At the ωB97X-D3(BJ) level, the gas-phase protonolysis TS for Si(CH$_3$)$_3$(NH$_2$) + NH$_3$ → Si(CH$_3$)$_2$(NH$_2$)$_2$ + CH$_4$ (via the spin-singlet route) shows a r(H–C) for the bond being formed of 1.62 Å and a forming-bond H-C Mayer BO of 0.35. According to r2SCAN+rVV10, the reaction Hf-O + HBr → Hf-Br + H-O of one molecule with one Hf-O bond in amorphous phase of Hf$_2$Si$_2$O$_5$N$_2$ (at one 2.09 Å bond picked as typical, with the attacked Hf bonded to 5 O and 2 N, and the leaving O to 3 Hf at angles of 99° and 132° to the bond, in the product) (remark: a learned potential made the glass; other bonds change too; the molecule splits at another bond first; the attacked bond doesn't fully break) has a q$_{Bader}$(attacked Hf) of 2.52 e, a Bader charge on the leaving O atom of -1.37 e, a partial charge (Bader) on the molecule's Br of -0.56 e and a Bader effective charge of the H atom that undergoes transfer of 0.63 e. According to DFT-HSE06, the F$_\text{i}$–W$_\text{In}$ pair in monoclinic ZnGaInO$_4$ in P2/m, no. 10 (Ga and Zn ordered in rows, charge +1, spin 1/2, on the In site with 6 O at a mean 2.19 Å, about Cs symmetry, nucleus: In with 6 O at 2.14 to 2.24 Å, 3.31 Å from the atom with the most spin, mean of 2 alike) (remark: sensitive to the k-mesh; the isotropic part lacks core polarization) has a Fermi contact hyperfine parameter a of ¹¹⁵In of 515 MHz and a b(¹¹⁵In) (A∥ = a + 2b) of 6.12 MHz. According to LAK on r2SCAN geometries, a Ga atom (with a share of the trapped electrons; neighbours O at 2.11, 2.17 and 2.18 Å; nearest metal Ga at 3.08 Å; 3.15 Å from the defect) at interstitial H (charge -1; as a hydroxyl; nearest metals Ga at 2.5 Å, Ga at 2.6 Å, Ga at 2.9 Å, Ga at 3.2 Å and Ga at 3.2 Å) in amorphous Ga2O3 (remark: such values missed their lab check; a learned potential made the glass; it may ionize in a larger cell; metals trap two of the electrons) has a ⁷¹Ga quadrupole coupling constant (C_Q) of 10.1 MHz and an EFG asymmetry parameter η of 0.87. At the transition-state theory on PBEsol with r2SCAN+rVV10's prefactor level, a single Al adatom on Cu(110) under 3% of biaxial tension (remark: not checked against measurements; the adatom is metastable, as it's lower once it enters or rearranges the surface) shows a hopping rate per path in the second easiest direction at 25 °C of 4.1e-07 s⁻¹, a hopping rate per path in the second easiest direction at 100 °C of 0.0028 s⁻¹, a hopping rate per path in the second easiest direction at 250 °C of 67 s⁻¹ and a hopping rate per path in the second easiest direction at 400 °C of 18000 s⁻¹. At the HSE06-D3(BJ)//r2SCAN+rVV10 level, the etch step (*O)SiF3 + HF(g) + NH3(g) → *OH + NH3(g) + SiF4(g) (HF breaking the last Si-O back bond, with NH3 as the proton's relay; once the site has reacted with 1 HF) on amorphous SiO$_2$ with a surface OH concentration of 4.1 × 10¹⁴ cm⁻² (one Si at the site coordinated before the step to F at 1.56, 1.57 and 1.57 Å and O at 1.59 Å, 1.45 nm² simulation cell) (remark: not checked against measurements; one patch of a glass that a learned potential made; one site of one small amorphous model; the surface is metastable, as it has a lower form) shows a ΔE$_{rxn}$ (separated reactants → separated products) of 0.05 eV and a lowest reaction energy found among the sites, separated reactants to separated products of -0.12 eV. At the r2SCAN+rVV10 level, a surface O atom (bonded to Hf, and to Ta of the adsorbate; accepting an H bond from O; level with the adsorbate-free surface's top heavy atom) beside the adsorbed product of the step O-H* + Ta(NtBu)(NEt2)3 → O-Ta(NtBu)(NEt2)2* + HNEt2 on hydroxylated m-HfO$_2$($\bar{1}$11) with terminal and bridging OH coverages of 2.3 and 2.3 nm⁻² (at a coverage of 0.76/nm²) (remark: the product may have lower forms) shows an O-Hf bond distance of 2.06 Å, an O–Ta(ads) bond length of 1.86 Å and a H···A hydrogen-bond length (accepted from O) of 1.93 Å. According to HSE06 on r2SCAN+rVV10 geometries, wurtzite AlN with Li on 8.33% of the cation sites and Ti on 16.7% of the cation sites (stress-free, one quasi-random Al36Ti8Li4N48 cell, uniform polarization reversal through the layered hexagonal structure) has a calculated band gap (at the transition state) of 2.24 eV. According to r2SCAN on HSE06 geometries, the N$_\text{O}$–Mg$_\text{Zr}$ pair in monoclinic ZrO$_2$ in P2$_1$/c, no. 14 (charge 0, spin 1/2, on the O site with 3 Zr at a mean 2.09 Å, about C1 symmetry, nucleus: Mg with 6 O at 2.01 to 2.30 Å and 1 N at 2.39 Å, part of the defect, 2.39 Å from the atom with the most spin) (remark: the isotropic part lacks core polarization) has an isotropic hyperfine constant a(²⁵Mg) of 2.42 MHz and an axial component b of the ²⁵Mg hyperfine tensor (A$_∥$ = A$_{iso}$ + 2b) of -0.25 MHz. At the r2SCAN+rVV10 level, one Ne atom in amorphous phase of HfAl$_2$O$_5$ (at the transition state in the bottleneck of one simulation cell, centered 1.75 Å from the nearest atom of the unperturbed glass, shortest contact Ne···Al 2.02 Å) (remark: a learned potential made the glass; bonds of the glass change; what the saddle joins is unconfirmed; the barrier is only a lower bound for its path) shows a Ne Bader charge of -0.08 e, a displacement of the most displaced atom of the amorphous host of 0.98 Å, a strain energy stored in the glass of 1.46 eV and a residual strain energy E$_{strain}$ after removing the gas of 0.39 eV. At the optB86b-vdW on r2SCAN geometries level, a Pd$_\text{Hf}$ center in cubic HfC in Fm$\bar{3}$m, no. 225 (remark: not checked against measurements) shows a dissolution energy of Pd with elemental bulk Pd and Hf as reference states of 5.41 eV. According to r2SCAN molecular dynamics, the recoil ejection of SiCl2 from the surface of clean Si(100)-p(2×2) buckled-dimer surface after addition of 8.5 Cl atoms per nm² (SiCl$_2$ with 2 Si-Si bonds to the surface given 6.226 eV of translational energy straight out along the normal, its Si starting 3.57 Å under the highest atom, single run in a 1.18 nm² cell at 0 K) has a spin magnetic moment within the atom-centered spheres of the SiCl$_2$ at 15.65 fs into the trajectory of 0.00 Bohr magnetons, a spin magnetic moment within the atom-centered spheres of the SiCl$_2$ at 32.38 fs into the trajectory of 0.00 Bohr magnetons, a spin magnetic moment within the atom-centered spheres of the SiCl$_2$ at 56.02 fs into the trajectory of 0.00 Bohr magnetons, a spin magnetic moment within the atom-centered spheres of the SiCl$_2$ at 91.79 fs into the trajectory of 0.00 Bohr magnetons, a spin magnetic moment within the atom-centered spheres of the SiCl$_2$ at 203.08 fs into the trajectory of 0.00 Bohr magnetons and a spin magnetic moment within the atom-centered spheres of the SiCl$_2$ at 310.4 fs into the trajectory of 0.00 Bohr magnetons. At the harmonic transition-state theory on optB88-vdW//rev-vdW-DF2 level, the reaction SiH2Cl2* → SiH2Cl* + Cl* on Si-terminated NbSi2(10-12) precovered with 3.9 N(CH3)2 per nm² (1.53 nm² cell) (remark: the same calculation in rev-vdW-DF2 missed its lab check on clean surfaces' barriers; the barrier may be far too high, as the path may not begin at the reactant's lowest pose; the layer rearranges into a higher form than its reference, and a lower one may exist; getting through the layer probably has a higher barrier; the saddle is mainly another motion than the bond's breaking; further bonds break past the saddle) shows a log10(reaction probability per collision from the gas) at 300 °C, site blocking by the layer ignored of -5.2. According to r2SCAN+rVV10, Ba- and Ta-codoped o-HfO$_2$ (Pca2₁), Ba at 6.25% and Ta at 12.5% of the cation sublattice (zero pressure, one Hf$_{26}$Ta$_4$Ba$_2$O$_{64}$ SQS) (remark: not checked against measurements) has a direction-averaged optical permittivity of 4.86. At the r2SCAN ΔSCF on r2SCAN+rVV10 geometries level, a C atom (in C8H13Pt; bonded to H, 2 C and Pt) of reacted Pt(MeCp)Me3 (split into C8H13Pt (on Ge and Si) and CH3 (on Si)) on clean p(2×2)-reconstructed Si$_{0.5}$Ge$_{0.5}$(100) surface with asymmetric dimers (at a coverage of 0.82/nm²) (remark: not checked against measurements; one random arrangement of the alloy; other products may be lower; less sure, as electrons probably drifted into a level that the hole pulls down) shows a core-level C 1s binding-energy shift (relative to C bonded to H, 2 C and Pt in gaseous Pt(MeCp)Me3, C-C 1.43 Å, C-Pt 2.33 Å) of -0.71 eV and a final-state (screening) part of the C 1s shift (relative to C bonded to H, 2 C and Pt in gaseous Pt(MeCp)Me3, C-C 1.43 Å, C-Pt 2.33 Å) of -1.69 eV. According to RPBE//rev-vdW-DF2, Si2H6 adsorbed on Si-terminated TaSi2(10-12) precovered with 7.9 CH3O per nm² (1.53 nm² cell) (remark: the same calculation in rev-vdW-DF2 missed its lab check on clean surfaces; the surface itself rearranges; the layer rearranges into a lower form than its reference; an adsorbed state may be short-lived; it may split as it lands; an adsorbate has partly split; the layer has a lower arrangement that the search missed; the search may have missed a lower arrangement of the layer; may include a further rebuilding of the surface; it binds differently on the clean surface) has a ΔΔE_ads vs. clean surface (positive = weaker binding) of 0.62 eV. According to DD-r2SCAN, an Au$_\text{Cd}$ center in CdTe (total spin moment of 1 μB in the 0 charge state and 0 μB in the -1 charge state) has a (0/-) charge transition level above the VBM of 0.47 eV and a (0/-) charge transition level below the CBM of 1.33 eV. As measured, CdTe (F-43m) has a defect level above the valence band of 263 meV (for Au, acceptor, substitutional on Cd site, photoluminescence) and a defect level above the valence band of 263 meV (for Au, acceptor, Cd site, photoluminescence). At the DFT-r2SCAN level, an In atom (bonded to 5 O; 2.90 Å from the defect) at interstitial H (charge -1; as a hydroxyl; nearest metals In at 2.6 Å, Zn at 2.6 Å, In at 2.6 Å, In at 2.9 Å and Zn at 2.9 Å) in amorphous indium-zinc oxide (1:1 In:Zn) (remark: such values missed their lab check, which had only other elements; a learned potential made the glass; metals trap two of the electrons, and in HSE06 such forms are almost never as stable as charge +1; includes a lasting rearrangement of the glass) shows a C_Q (e²qQ/h) of ¹¹⁵In of 369 MHz and an EFG asymmetry parameter η of 0.16. According to r2SCAN on PBEsol geometries, substitutional Ga on the Au site at the 1/2⟨110⟩ 60° dislocation in cubic Au in Fm$\bar{3}$m, no. 225 (b = 1/2⟨110⟩, line direction ⟨110⟩, slip plane (111), defect spacing of 8.7 Å along the line) (remark: this method missed its lab check in other metals) has a dislocation binding energy E$_b$ (E$_b$ > 0 means attraction) of 0.16 eV. According to rev-vdW-DF2, the reaction 1/2 [ScI3]2(g) + 4 SiCl4(g) + 7/2 H2(g) → ScSi(s) + 3 SiCl3I(g) + 7 HCl(g) (remark: this method missed its lab check, putting depositions too far uphill) has an E$_{elec}$(products) − E$_{elec}$(reactants) of 6.64 eV, a reaction free energy ΔG(T = 200 °C, p$_i$ = 1 bar for each gas) of 4.97 eV, a reaction free energy ΔG(T = 300 °C, p$_i$ = 1 bar for each gas) of 4.62 eV and a reaction free energy ΔG(T = 400 °C, p$_i$ = 1 bar for each gas) of 4.28 eV. According to binary-encounter-Bethe (BEB) theory on G0W0 levels//ωB97X-D3(BJ), gaseous HCS (name: thioformyl radical) (remark: not checked against measurements) has a total ionisation cross section σ$_{ion}$ for 70 eV electrons of 6.04 Å², a total ionisation cross section σ$_{ion}$ for 100 eV electrons of 5.72 Å², a total ionisation cross section σ$_{ion}$ for 200 eV electrons of 4.35 Å², a total ionisation cross section σ$_{ion}$ for 500 eV electrons of 2.47 Å² and a total ionisation cross section σ$_{ion}$ for 1000 eV electrons of 1.47 Å². According to RPBE//rev-vdW-DF2, the reaction SiF* + H* → HF* + Si* on Si-terminated ZrSi2(021) (axes c < a < b) (remark: not checked against measurements) has a Δ$_r$E for separately adsorbed species of 1.64 eV. According to DFT-HSE06, the Mg$_\text{Zn}$–Li$_\text{Zn}$ pair in ZnO (0 charge state, S = 1/2, symmetry close to Cs) has an integrated spin density summed over all Li sites of 0.00 electrons, an integrated spin density summed over all Mg sites of 0.00 electrons, an integrated spin density summed over all O sites of 0.97 electrons and an integrated spin density summed over all Zn sites of 0.03 electrons. According to rev-vdW-DF2, an ordered monolayer of the phosphonic acid C8H19O3P (R-PO(OH)2 → RPO3H* + H*, R = octyl, H* on a surface anion) on clean rutile SnO$_2$(110) (4.66 molecules/nm², 2 per cell) (remark: this kind of calculation missed its lab check; sensitive to the slab's thickness; such changes were mostly too negative; not every molecule is bonded to the surface; a proton has passed between the heads, so the equation gives their average form) has a coating-induced vacuum level shift without band bending of -1.59 eV. According to DFT-r2SCAN, Sc diffusion via vacancies in cubic AlNi in Pm$\bar{3}$m, no. 221 (on the Ni sublattice, in a pair with one Ni vacancy) has a magnetic moment of Sc at the transition state of 0 Bohr magnetons, a transition-state relaxation volume of 17.3 Å^3, a minimum Sc-Al distance at the transition state of 2.65 Å and a minimum Sc-Ni distance at the transition state of 2.79 Å. According to G0W0@ωB97X-D3(BJ)//ωB97X-D3(BJ), gaseous SnCl(OH) (name: chloro(hydroxo)tin) has a binding energy of the occupied level numbered 1 from the HOMO, degenerate sets counted once of 10.3 eV. At the ωB97M-V/SMD//B3LYP-D4 level, the aqueous-phase F⁻ attack that cleaves the Si–N bond of the SiN_x model cluster SiF$_3$-N(SiH$_3$)$_2$ (extra explicit waters: 4, etchant: 1 M, mechanism: associative) (remark: this method missed its lab check; the change with temperature is unreliable; ωB97M-V's Si-N barriers are far below those from measured etch rates) shows a ΔG‡ at 80 °C (maximum rise in G from the reactants or any prior minimum) of 57.6 kJ mol⁻¹ and a log10 of the reaction rate per bond in 1/s from the Eyring equation at 80 °C with 1 M etchant of 4.3. At the r2SCAN+rVV10 level, Zn- and Mo-codoped o-ZrO$_2$ (Pca2₁), Zn at 6.25% and Mo at 6.25% of the cation sublattice (stress-free, one Zr$_{28}$Zn$_2$Mo$_2$O$_{64}$ SQS, monodomain, 1 = long axis, 3 = polarization direction with fluorite as the nonpolar reference) (remark: not checked against measurements) shows a piezoelectric stress coefficient e$_{33}$ of -1.95 C/m², a piezoelectric stress coefficient e$_{31}$ of -2.77 C/m², a piezoelectric stress coefficient e$_{32}$ of -2.34 C/m², a piezoelectric stress coefficient e$_{15}$ of -0.34 C/m² and a piezoelectric stress coefficient e$_{24}$ of 0.81 C/m². According to r2SCAN+rVV10, GaMe3 adsorbed on bare α-Al2O3(1-102) (not dissociated, surface concentration 0.82E14 cm-2) has an E$_{def}$(surface) of 0.47 eV, an adsorbate contribution to the deformation energy of 0.83 eV, an adsorbate-surface interaction energy E$_{int}$ at the adsorbed geometry of -3.15 eV and a change in nonlocal dispersion energy on adsorption of -0.46 eV. According to RPBE on r2SCAN geometries, a Ta$_\text{Pt}$ center in cubic Al$_2$Pt in Fm$\bar{3}$m, no. 225 (chemical-potential range limited by precipitation of the pure elements or by vacancies forming spontaneously, without other compounds as competing phases) (remark: not checked against measurements) has a dissolution energy of Ta from bulk Ta (Pt-rich) of 4.84 eV and a dissolution energy of Ta from bulk Ta (Al-rich) of 2.20 eV. At the HSE06 ΔSCF on r2SCAN geometries level, an O atom (neighbours In at 2.01 Å (which has 5 O), In at 2.11 Å (5 O), In at 2.19 Å (5 O); 2.63 Å from the defect) at an O vacancy (charge +2; the missing O was bonded to 3 In and 1 Ga; nearest metals In at 2.3 Å, In at 2.4 Å, Ga at 2.4 Å, In at 2.5 Å and Ga at 3.7 Å) in amorphous oxide with a metal composition of In:Ga:Zn = 3:2:1 (remark: not checked against measurements; a learned potential made the glass; without the cell's charged background, about 0.2 eV higher per unit of positive charge) shows an O 1s binding energy relative to the average for oxygen in the defect-free film of 0.34 eV. According to DFT-HSE06, the Sr$_\text{La}$–F$_\text{O}$ pair in hexagonal La$_2$O$_3$ in P$\bar{3}$m1, no. 164 (lowest-energy structure taken separately for each charge) (remark: not checked against measurements) has a minimum principal component of the elastic dipole tensor for q = 0 (positive = expansive) of 1.6 eV, a second-largest principal component of the elastic dipole tensor for charge state 0 (positive if the defect expands the lattice) of 4.2 eV and an elastic dipole tensor, max. principal value (q = 0, > 0 for expansion) of 4.9 eV.